SevenNet-0 (machine-learned potential) predicts that a neutral vacant Se site (next to 2 Ge and 1 Pd) in a sheet of PdGeSe4 (36-atom supercell, referenced to the pure elements) has a defect formation energy of -0.3 eV.
HSE06+D3(BJ) predicts that neutral S on the Mo site (next to 3 S and 3 Se) in trigonal WMo2S3Se3 [P3m1, no. 156] (36 atoms/cell) has a theoretical gap between filled and empty levels of 0.324 eV and a largest spin moment on one atom of 0.261 μB.
LAK gives Li2Ba2BiSb [Imma] (remark: doubtful) a mean electron mass of 0.53 m_e.
HSE06 gives a (010)-oriented orthorhombic BeZnTe2 surface [Pmc21, no. 26] (21.4 Å thick layer) a theoretical smallest direct gap of 2.733 eV.
LDA gives a (100)-oriented monoclinic SrAu3Sn2 surface [C2/m, no. 12] (8.3 Å thick layer) (remark: doubtful) a density of states within about 0.2 eV of the Fermi level of 0.262 states/eV per atom.
r2SCAN+rVV10 predicts that the (001) surface of Mg5Pd6Sn [P2/m] (6.6 Å film) has a density of states within about 0.2 eV of the Fermi level of 0.434 states/eV per atom.
PET-OMat-S (machine-learned potential) gives hexagonal FeCo7 [P-6m2, no. 187] a lowest optical phonon at the zone centre (negative if imaginary) of 54.40 cm⁻¹.
HSE06 gives Zn at the In position in hexagonal Pd6InSb [P-6m2, no. 187] (1-in-6 replacement) a substitution energy of 0.5 eV.
r2SCAN+D3(BJ) predicts that C at the B position in rhombohedral molybdenum triboride [R-3m, no. 166] (1-in-24 replacement) has a substitution energy of 1.1 eV.
PBEsol gives a (110)-oriented tetragonal Mn3FeNi2 surface [P4/mmm, no. 123] (8.1 Å thick layer) (remark: doubtful) a mean distance to the nearest neighbour of 2.387 Å, a distance between the film's outermost nuclei of 6.337 Å and a shortest distance between two atoms of 2.277 Å.
HSE06 gives the (100) surface of Ir3RhIn4 [I4/mmm] (6.9 Å film) (remark: doubtful: it includes the strain energy of another functional's geometry) a surface energy of 1.3 J/m2.
HSEsol gives monoclinic In2PSb [C2, no. 5] a theoretical band gap of 0.5 eV.